| crystal | case | method | remark | ¹⁷O NMR quadrupolar coupling parameter C_Q [MHz] |
|---|---|---|---|---|
| amorphous InGaZnO₄ quenched at 270 K/ps | O atom (bonded to 1 In, 1 Ga and 1 Zn at 1.84 to 2.03 Å), no defects, quench #8 | HSE06 on r2SCAN geometries | such values missed their lab check; a learned potential made the glass | 5.05 |